Calculated properties

TM run on Ni7SiAl8 in No. 65, middle pair finished: electronic density of states near the Fermi level (within about 0.4 eV) = 0.334 states/eV per atom
DFT-r2SCAN run on Ba2RhCu2 in R-3m, Ni substituting for Cu, 1 in 14 finished: electronic density of states near the Fermi level (within about 0.4 eV) = 0.759 states/eV per atom
DFT-r2SCAN run on AlB2-type NbB2 in P6/mmm, Au substituting for Nb, 1 in 8 finished: electronic density of states near the Fermi level (within about 0.4 eV) = 0.306 states/eV per atom
HISS run on ordered Ta0.4375Nb0.5625 in No. 221, V_{Ta}^{0} (site 1 of 3), 32-atom cell finished: electronic density of states near the Fermi level (within about 0.4 eV) = 0.919 states/eV per atom
DFT-r2SCAN run on FeB (iron monoboride) in No. 63, Rh_{Fe}, 1 in 12 finished: electronic density of states near the Fermi level (within about 0.4 eV) = 0.448 states/eV per atom, spin polarization ratio near the Fermi energy = -47.32 %, M_tot per cell = 21.89 μB, largest on-site spin moment = 2.241 μB
DFT-HSE06 run on Sr2CoCuP2 in P-6m2, neutral Sr vacancy, 24-atom cell finished: electronic density of states near the Fermi level (within about 0.4 eV) = 0.163 states/eV per atom, spin polarization ratio near the Fermi energy = 24.93 %, largest on-site spin moment = 1.791 μB
DFT-HSE06 run on ScCu5Sn2 in P4/mmm, Y substituting for Sc, 1 in 4 finished: electronic density of states near the Fermi level (within about 0.4 eV) = 0.247 states/eV per atom
rev-vdW-DF2 run on Ba2Nb5O9 in No. 123 finished: electronic density of states near the Fermi level (within about 0.4 eV) = 0.209 states/eV per atom
DFT (LDA) run on Ti4As3 in No. 220 finished: electronic density of states near the Fermi level (within about 0.4 eV) = 0.835 states/eV per atom
DFT-PBEsol run on Ti5Mo3N4 in No. 25, V_{Ti}^{0} (site 2 of 5), 24-atom cell finished: electronic density of states near the Fermi level (within about 0.4 eV) = 0.626 states/eV per atom
DFT-HSE06 run on rhombohedral Mn5Al8, Pd_{Al} (next to 9 Al and 3 Mn), 1 in 16 finished: electronic density of states near the Fermi level (within about 0.4 eV) = 0.373 states/eV per atom, spin polarization ratio near the Fermi energy = -21.67 %, M_tot per cell = 35.62 μB, largest on-site spin moment = 4.053 μB
HISS run on RuCo2Ni3Al6 in Pmm2 finished: electronic density of states near the Fermi level (within about 0.4 eV) = 0.219 states/eV per atom, spin polarization ratio near the Fermi energy = 5.11 %, largest on-site spin moment = 1.449 μB
DFT-PBEsol run on ZrAg5 in C2/m, Cu substituting for Ag (next to 12 Ag), 1 in 30 finished: electronic density of states near the Fermi level (within about 0.4 eV) = 0.440 states/eV per atom
DFT-r2SCAN run on Ti2Ag in No. 139, Pd_{Ag}, 1 in 9 finished: electronic density of states near the Fermi level (within about 0.4 eV) = 0.682 states/eV per atom
optB86b-vdW run on Hf4SiP in P4/mcc, Ta substituting for Hf, 1 in 16 finished: electronic density of states near the Fermi level (within about 0.4 eV) = 0.426 states/eV per atom
DFT (LDA) run on Zr4AlC2Sb in No. 187, V_{Sb}^{0}, 32-atom cell finished: electronic density of states near the Fermi level (within about 0.4 eV) = 0.474 states/eV per atom
DFT-HSE06 run on Pt12NbAl17 in No. 162 finished: electronic density of states near the Fermi level (within about 0.4 eV) = 0.195 states/eV per atom
OFR2 run on YPd5Te in P4/mmm, neutral Y vacancy, 28-atom cell finished: electronic density of states near the Fermi level (within about 0.4 eV) = 0.385 states/eV per atom
v2-sregTM run on TaTe5 in No. 63 finished: electronic density of states near the Fermi level (within about 0.4 eV) = 0.465 states/eV per atom
r2SCAN+D3(BJ)-ATM run on Bi2CuO4 in I4/mmm, Au substituting for Cu, 1 in 5 finished: electronic density of states near the Fermi level (within about 0.4 eV) = 0.145 states/eV per atom
DFT-HSE06 run on Ta2Mo2CN in P-3m1, O substituting for C, 1 in 4 finished: electronic density of states near the Fermi level (within about 0.4 eV) = 0.480 states/eV per atom
DFT-PBEsol run on Ir2Ga9 in No. 7, Si_{Ga} (site 4 of 9), 1 in 36 finished: electronic density of states near the Fermi level (within about 0.4 eV) = 0.228 states/eV per atom
DFT-PBEsol run on Sc6CuTe2 in P-62m, neutral Cu-on-Te antisite, 27-atom cell finished: electronic density of states near the Fermi level (within about 0.4 eV) = 1.255 states/eV per atom
r2SCAN+SOC run on Pt4Pd3Al in No. 12, Tl_{Al}, 1 in 4 finished: electronic density of states near the Fermi level (within about 0.4 eV) = 0.943 states/eV per atom
DFT-r2SCAN run on LaNiCu2 in P63/mmc, Y substituting for La, 12.5% Y finished: electronic density of states near the Fermi level (within about 0.4 eV) = 0.681 states/eV per atom
DFT-PBEsol run on PdTi2Ge2 in No. 127, Pb_{Ge}, 25% Pb finished: electronic density of states near the Fermi level (within about 0.4 eV) = 0.798 states/eV per atom
MS-PBEl run on Cr5B2P in No. 69, Sb_{Cr} (9-fold site), 1 in 20 finished: electronic density of states near the Fermi level (within about 0.4 eV) = 0.887 states/eV per atom
DFT-r2SCAN run on NbAu2 in No. 191, Zn_{Au}, 1 in 18 finished: electronic density of states near the Fermi level (within about 0.4 eV) = 0.420 states/eV per atom
r2SCAN+D3(BJ)-ATM run on corundum-type Ti2O3 in R-3c finished: electronic density of states near the Fermi level (within about 0.4 eV) = 0.527 states/eV per atom
DFT-HSE06 run on NbWS3Se, neutral Se-on-S antisite (site 2 of 3) in a sheet, 36-atom cell (remark: doubtful: the cells may be in different spin or electronic states, so their differences needn't come from the stated change) finished: electronic density of states near the Fermi level (within about 0.4 eV) = 0.274 states/eV per atom
DFT-HSE06 run on HfTaV2Ge2 in P4mm, Zr substituting for Hf, 1 in 4 finished: electronic density of states near the Fermi level (within about 0.4 eV) = 0.304 states/eV per atom
DFT-PBEsol run on ordered SrMg2Sn0.5Ge1.5 in No. 21, Ba_{Sr}, 1 in 6 (remark: doubtful) finished: electronic density of states near the Fermi level (within about 0.4 eV) = 0.192 states/eV per atom